| Compound | Space group | Case | Functional | Calculated band gap [eV] |
|---|---|---|---|---|
| trigonal Ga2Mg2S2Se3 | P-3m1, no. 164 | start: r²SCAN | GW (G0W0 from r2SCAN) | 2.2 |
| monoclinic Ag24P7Se32Ta | Cm, no. 8 | - | r2SCANh | 1.5 |